{"compound": "VW2N3", "space_group": "Cm", "method": "LDA", "mean density of states in a window of roughly ±0.2 eV centred on EF [states/eV per atom]": 0.517}
{"compound": "Pt6InGe", "space_group": "P4/mmm", "method": "r2SCAN+rVV10", "remark": "doubtful: it includes the strain energy of another functional's geometry", "formation enthalpy [eV/atom]": -0.36}
{"compound": "Li3Ti3Ir3SnSi2", "space_group": "Imm2", "method": "HSE06", "remark": "without LO-TO splitting", "highest-frequency Γ mode without LO–TO splitting [cm⁻¹]": 501}
{"compound": "Rh3Zn", "space_group": "P63/mmc", "system": "on the lattice of Cu3Zn", "method": "LDA", "mean density of states in a window of roughly ±0.2 eV centred on EF [states/eV per atom]": 1.045}
{"compound": "Hf2B3C", "space_group": "Imm2", "system": "cell parameters taken from Y2B3C", "method": "PBEsol", "computed electronic band gap [eV]": 0.00}
{"compound": "HfTeSe", "space_group": "C2/m", "method": "r2SCAN+D3(BJ)", "unit-cell parameter a [Å]": 14.51, "b lattice parameter [Å]": 3.871, "length of lattice vector c [Å]": 6.681, "ρ [g/cm^3]": 7.535, "mean NN distance [Å]": 2.736, "lattice angle β of the conventional cell [deg]": 115.2}
{"compound": "Na2CdSnO4", "space_group": "I-4", "method": "r2SCAN+D3(BJ)-ATM", "remark": "doubtful", "hole effective mass (harmonic mean over directions) [m0]": 1.306}
{"compound": "MgZrNi2", "space_group": "Fm-3m", "system": "under +1.5% shear between [001] and [110]", "method": "r2SCAN", "lowest optical-branch frequency at the BZ center (negative for an imaginary mode) [cm⁻¹]": 113.6}